La3Hf (#139)
functional: r2SCAN
total DOS at the Fermi energy calculated with SOC: 1.21 per eV per atom
cohesive energy with SOC: 4.18 eV/atom

Cs2BeI5 (Cm)
functional: r²SCAN+rVV10
total DOS at the Fermi energy calculated with SOC: 0.08 per eV per atom

Rh3Ir2Cu (#123)
functional: r2SCAN
total DOS at the Fermi energy calculated with SOC: 1.02 per eV per atom
cohesive energy with SOC: 5.41 eV/atom

In2GeTe4 (#121)
functional: r²SCAN+rVV10
total DOS at the Fermi energy calculated with SOC: 0.02 per eV per atom

Ba2Au4In2Ga (I4/mmm)
functional: r2SCAN
total DOS at the Fermi energy calculated with SOC: 0.44 per eV per atom

CeIrSn (P-62m)
functional: r2SCAN
total DOS at the Fermi energy calculated with SOC: 0.80 per eV per atom

Ba3Pd2Sb4 (#12)
functional: r²SCAN+rVV10
total DOS at the Fermi energy calculated with SOC: 0.40 per eV per atom

Sr4La2Bi3O2 (#139)
functional: r²SCAN+rVV10
total DOS at the Fermi energy calculated with SOC: 0.39 per eV per atom

Mg3Pd4Sb (#166)
functional: r2SCAN
total DOS at the Fermi energy calculated with SOC: 0.26 per eV per atom

MnSn4 (#139)
functional: r2SCAN
total DOS at the Fermi energy calculated with SOC: 0.41 per eV per atom

NiPt3Ge4 (#6)
functional: r2SCAN
total DOS at the Fermi energy calculated with SOC: 0.30 per eV per atom

Zr4FePt (I422)
functional: r2SCAN
total DOS at the Fermi energy calculated with SOC: 1.01 per eV per atom
cohesive energy with SOC: 5.77 eV/atom

MgPt4ZnGa2 (R-3m)
functional: r2SCAN
total DOS at the Fermi energy calculated with SOC: 0.43 per eV per atom

InSn5 (P-1)
functional: r2SCAN
total DOS at the Fermi energy calculated with SOC: 0.45 per eV per atom

SrRhIrSn2 (#129)
functional: r2SCAN
total DOS at the Fermi energy calculated with SOC: 0.48 per eV per atom

Y3Pt7Cu2 (#166)
functional: r2SCAN
total DOS at the Fermi energy calculated with SOC: 0.63 per eV per atom
cohesive energy with SOC: 5.59 eV/atom

HfTi2Ni (#123)
functional: r2SCAN
total DOS at the Fermi energy calculated with SOC: 0.97 per eV per atom
cohesive energy with SOC: 5.12 eV/atom

Zr3Au4 (#139)
functional: r2SCAN
total DOS at the Fermi energy calculated with SOC: 0.42 per eV per atom

TaNb3Zn8 (#156)
functional: r2SCAN
total DOS at the Fermi energy calculated with SOC: 0.36 per eV per atom
cohesive energy with SOC: 3.41 eV/atom

Ba8SrPt4 (#12)
functional: r2SCAN
total DOS at the Fermi energy calculated with SOC: 0.53 per eV per atom

La2RhAu (Amm2)
functional: r2SCAN
total DOS at the Fermi energy calculated with SOC: 0.59 per eV per atom

La4Bi3 (#220)
functional: r²SCAN+rVV10
total DOS at the Fermi energy calculated with SOC: 0.67 per eV per atom

FeNiPt4Ga2 (P4/mmm)
functional: r2SCAN
total DOS at the Fermi energy calculated with SOC: 0.65 per eV per atom

BaPt2B (#46)
functional: r2SCAN
total DOS at the Fermi energy calculated with SOC: 0.47 per eV per atom